{"compound": "thermal ALD of TiSi on TiSi(210) with Si termination (lattice axes b < c < a), Ti(C6H6)2 then SiHCl3 then H2", "system": "doses: 10 Pa for 2 s then 100 Pa for 10 s then 100 Pa for 10 s, with 5 s purges", "method": "a mean-field microkinetic model on optB88-vdW//rev-vdW-DF2 (worse than guessing on published processes)", "remark": "this model missed its lab check; the model has no sink for the precursor's carbon, so any that stays limits growth; some by-products' volatility is assumed; no growth of TiSi, with solid TiC favoured; that may be false, as this functional puts deposition too far uphill; not yet steady", "net Si growth per cycle at 100 °C [atoms/nm²]": -0.0079, "net Ti growth per cycle at 100 °C [atoms/nm²]": 0.00}